Simulation summary

When TiWSn2 [P-3m1] is calculated with r²SCAN, the density is 8.20 g/cm³, the energy above competing phases is 107 meV/atom, the cohesive energy is 4.88 eV/atom and the states at Fermi level is 0.33 per eV per atom. When Sc2CrFeC4 [P-6m2] is calculated with r²SCAN, the density is 4.89 g/cm³, the energy above competing phases is 49 meV/atom, the cohesive energy is 6.16 eV/atom and the states at Fermi level is 0.35 per eV per atom. We ran r2SCAN+U on Cu2ThO4 [I41/a] and found that its density is 8.42 g/cm³. When Co2MnSiO6 [P2/c] is calculated with r2SCAN+U, the density is 4.61 g/cm³ and the energy above competing phases is 49 meV/atom. We ran r²SCAN on CaSiO3 [R-3] and found that its density is 3.67 g/cm³, its energy above competing phases is 260 meV/atom and its cohesive energy is 6.07 eV/atom. When CaSiO3 (phase not stated) is measured, the density is 2.92 g/cm³ (given as specific gravity). We ran r2SCAN+rVV10 on MgAuInSe2 [P3m1] and found that its density is 6.18 g/cm³, its energy above competing phases is 219 meV/atom and its cohesive energy is 3.38 eV/atom. When Ga2B3 [C2/m] is calculated with r²SCAN, the density is 4.75 g/cm³, the energy above competing phases is 66 meV/atom, the cohesive energy is 4.78 eV/atom and the states at Fermi level is 0.11 per eV per atom. When FeCN3H6Se2 [P-1] is calculated with r2SCAN+rVV10, the density is 2.75 g/cm³, the energy above competing phases is 9 meV/atom and the cohesive energy is 3.91 eV/atom. We ran r2SCAN+U on FeMoO3 [C2/m] and found that its density is 5.43 g/cm³ and its energy above competing phases is 24 meV/atom. We ran r²SCAN on HfSnTe3 [R-3] and found that its density is 6.65 g/cm³ and its cohesive energy is 3.88 eV/atom. We ran r2SCAN+rVV10 on Ga2HfTe5 [Cmcm] (spin polarisation off) and found that its density is 5.82 g/cm³, its cohesive energy is 3.71 eV/atom and its states at Fermi level is 0.104 per eV per atom. We ran r2SCAN+rVV10 on YMoSbO7 [P63mc] and found that its density is 4.33 g/cm³, its energy above competing phases is 280 meV/atom and its cohesive energy is 5.48 eV/atom. When InGaSb4 [F222] is calculated with r2SCAN+rVV10, the density is 5.96 g/cm³, the energy above competing phases is 178 meV/atom, the cohesive energy is 2.77 eV/atom and the states at Fermi level is 0.24 per eV per atom. We ran r²SCAN on rock-salt SrO [Fm-3m] and found that its density is 5.01 g/cm³, its energy above competing phases is -830 meV/atom and its cohesive energy is 5.29 eV/atom. In experiments on it, the density is 4.99 g/cm³ (rock salt, 300 K, X-ray density) and the cohesive energy is 240 kcal/mol. When Mn2Au3Si [P21] is calculated with r²SCAN, the density is 13.03 g/cm³, the energy above competing phases is 69 meV/atom, the cohesive energy is 3.78 eV/atom and the states at Fermi level is 0.34 per eV per atom. We ran r²SCAN on Co2Pd6B [P-3m1] and found that its density is 10.24 g/cm³, its energy above competing phases is 113 meV/atom, its cohesive energy is 4.51 eV/atom and its states at Fermi level is 0.60 per eV per atom. When AlPO4 [P1] is calculated with r²SCAN, the density is 2.58 g/cm³, the energy above competing phases is 370 meV/atom and the cohesive energy is 5.55 eV/atom. Experiment gives AlPO4 (berlinite, P3121) a density of 2.62 g/cm³ (298 K). When Zr(CO3)2 [Amm2] is calculated with r2SCAN+rVV10, the density is 2.87 g/cm³ and the cohesive energy is 6.39 eV/atom. When ScAg3Sb2 [P4mm] is calculated with r2SCAN+rVV10, the density is 7.80 g/cm³, the energy above competing phases is 30 meV/atom, the cohesive energy is 3.57 eV/atom and the states at Fermi level is 0.25 per eV per atom. When LaCu4O4 [P4/mmm] (spin polarisation off) is calculated with r2SCAN+rVV10, the density is 5.79 g/cm³, the cohesive energy is 4.99 eV/atom and the states at Fermi level is 0.352 per eV per atom. When Ca3Mg2As2S2 [R-3m] is calculated with r²SCAN, the density is 3.03 g/cm³, the energy above competing phases is 27 meV/atom and the cohesive energy is 4.07 eV/atom. We ran r²SCAN on ThGaSi [P6/mmm] and found that its density is 8.52 g/cm³, its energy above competing phases is -10 meV/atom, its cohesive energy is 5.18 eV/atom and its states at Fermi level is 0.43 per eV per atom. When FeScSe3 [C2/m] is calculated with r2SCAN+rVV10, the density is 5.16 g/cm³, the energy above competing phases is 64 meV/atom, the cohesive energy is 4.56 eV/atom and the states at Fermi level is 0.25 per eV per atom. We ran PBEsol on L10 MnRh [P4/mmm] and found that its density is 10.32 g/cm³, its energy above competing phases is -93 meV/atom and its states at Fermi level is 0.56 per eV per atom. When W3Be4B4 [Immm] is calculated with r²SCAN, the density is 10.83 g/cm³, the cohesive energy is 6.00 eV/atom and the states at Fermi level is 0.32 per eV per atom. When LaGa2P3 [Pmm2] (spin polarisation off) is calculated with r2SCAN+rVV10, the density is 4.59 g/cm³, the cohesive energy is 4.37 eV/atom and the states at Fermi level is 0.024 per eV per atom. We ran r²SCAN on Li8NbSe6 [R-3] and found that its density is 3.70 g/cm³, its energy above competing phases is 82 meV/atom and its cohesive energy is 3.55 eV/atom. When CaIn2O2 [Cm] is calculated with r²SCAN, the density is 5.74 g/cm³, the energy above competing phases is 102 meV/atom, the cohesive energy is 4.33 eV/atom and the states at Fermi level is 0.14 per eV per atom. When ordered CuGe0.5Si0.5O3 [Pmmn] is calculated with r2SCAN+U, the density is 4.53 g/cm³ and the energy above competing phases is 30 meV/atom. We ran r²SCAN on AuGaSiF6 [P3] and found that its density is 4.97 g/cm³, its energy above competing phases is 63 meV/atom, its cohesive energy is 4.49 eV/atom and its states at Fermi level is 0.06 per eV per atom. When LiAg2F6 [P3] is calculated with r²SCAN, the density is 4.76 g/cm³, the energy above competing phases is 55 meV/atom and the cohesive energy is 3.05 eV/atom. We ran r²SCAN on Mn3FeSi6 [Pcc2] and found that its density is 5.23 g/cm³, its energy above competing phases is 168 meV/atom, its cohesive energy is 4.36 eV/atom and its states at Fermi level is 0.18 per eV per atom.